DFT (r2SCAN) predicts that In3TePS (space group P3m1) has an intraband plasma frequency ωp (isotropic average) of 5.893 eV, a Drude ħω_p (ab-plane component) of 5.880 eV, a c-axis Drude plasma frequency of 5.918 eV, a mean ρ0 × λ over crystal directions of 15.54 10⁻¹⁶ Ω m², a (ρλ)_ab of 15.56 10⁻¹⁶ Ω m² and a ρλ along the c-axis of 15.49 10⁻¹⁶ Ω m².
MACE-MPA-0 (machine-learned potential) predicts that LaY2LuO6 (space group P3m1, No. 156) (-0.5% equibiaxial strain in (0001)) has a V/N of 14.2 Å³ per atom.
DFT-PBEsol predicts that Mg3Mn3Se4Te2 (space group P3m1, No. 156) (remark: not the ground state) has a net magnetic moment μ of 1.24 μ_B/atom.
PET-OMAD-S (machine-learned potential) predicts that SnGe5Pb2 (space group Cmm2) has a Hill-averaged shear modulus GH of 19.88 GPa, a Hill-averaged Young's modulus of 52.35 GPa, a νH of 0.317, a polycrystalline longitudinal sound velocity of 3.371 km s⁻¹, a S-wave velocity of the polycrystalline material of 1.747 km s⁻¹ and a ΘD (elastic) of 190.4 K.
DFT (LDA) gives Ta2NbGeSi5 (space group C2, No. 5) a density of electronic states g(E) within roughly 0.2 eV on either side of the Fermi level of 0.366 states/eV per atom.
vdW-DF3-opt2 gives Ag2AlBO4 (space group I-4, No. 82) (remark: doubtful) a harmonic average of the effective mass of holes over crystal directions of 2.813 m_e.
r2SCAN+rVV10 predicts that KSr2AsO (space group P4/mmm, No. 123) has a harmonic average of the effective mass of holes over crystal directions of 0.332 m_e.
DFT (r2SCAN) predicts that Mg2SO (space group Cmmm, No. 65) (+3.6% [010]/[100] shear strain) has a lowest optical phonon frequency at Γ (imaginary shown as negative) of 63.74 cm⁻¹, an average high-frequency dielectric constant of 3.425 and a n_avg (long-wavelength limit, mean over directions) of 1.851.
PET-MAD-S 1.6 (machine-learned potential) predicts that Mg4HfAg (space group P4/mmm, No. 123) has a Hill-averaged shear modulus GH of 23.59 GPa, a Hill-averaged Young's modulus of 61.62 GPa, a C11 of 94.36 GPa, a C12 of 26.32 GPa, a C13 of 49.70 GPa and a C33 of 51.60 GPa.
DFT-PBEsol predicts that In2Te (space group R-3m, No. 166) (under an applied pressure of 6 GPa) has a density of electronic states g(E) within roughly 0.2 eV on either side of the Fermi level of 0.333 states/eV per atom.
TM predicts that Ca2ZnSnN (space group P4/mmm, No. 123) (lattice parameters set to Ca2MgSnN values) has a theoretical VBM–CBM gap of 0.00 eV.
DFT-PBEsol gives Mg2GaPN4 (space group Pmn2_1, No. 31) (+0.8% equibiaxial strain in (001)) a theoretical minimum direct energy gap of 2.444 eV.
HSE12s predicts that Nb2Pd (space group Fmmm, No. 69) (-1% equibiaxial strain in (100)) has a lowest optical phonon frequency at Γ (imaginary shown as negative) of 91.22 cm⁻¹.
TM gives GaAl4N2As3 (space group I-4m2, No. 119) a V/N of 16.6 Å³ per atom.
optPBE-vdW predicts that PbGe7 (space group I-42m, No. 121) (remark: doubtful: it includes the strain energy of another functional's geometry) has a formation enthalpy of 0.11 eV atom⁻¹.
PET-OMat-S (machine-learned potential) gives gamma'-molybdenum monocarbide a lowest optical phonon frequency at Γ (imaginary shown as negative) of 121.7 cm⁻¹.
EV93 predicts that YAuTe2 (space group R-3m, No. 166) has a harmonic average of the effective mass of holes over crystal directions of 0.348 m_e.
r2SCAN+D3(BJ) predicts that Bi3SbSe2Te4 (space group R3m, No. 160) (-0.75% strain applied along the [1-100] axis) has an average strain perpendicular to the loading direction of 0.253 %.
DFT (r2SCAN) gives Sr3Ga2SnPb (space group Imm2, No. 44) (lattice parameters set to Sr3Ga2SnGe values) a mean NN distance of 2.895 angstrom and a Pb-site bond length averaged over the 2 nearest neighbours of 2.705 angstrom.
DD-r2SCANH predicts that Bi2In2S3O3 (space group P1, No. 1) has a theoretical VBM–CBM gap of 2.33 eV.
DFT-PBEsol gives InAlN2 (space group P3m1) (+1% uniaxial strain along [0001]) (remark: without LO-TO splitting) a highest phonon wavenumber at q = 0 (without LO–TO splitting) of 697 cm⁻¹.
DFT-PBEsol predicts that AgZn3InS5 (space group P1, No. 1) has a V/N of 20.9 Å³ per atom.
hybrid DFT (HSE06) predicts that Ta2NbRu (space group P4/mmm, No. 123) (-1.5% equibiaxial strain in (100)) has a lowest optical phonon frequency at Γ (imaginary shown as negative) of 127.8 cm⁻¹.
DFT (LDA) gives Hf3SSe3Te2 (space group P3m1) (remark: doubtful: it includes the strain energy of another functional's geometry) a formation enthalpy of -1.19 eV atom⁻¹.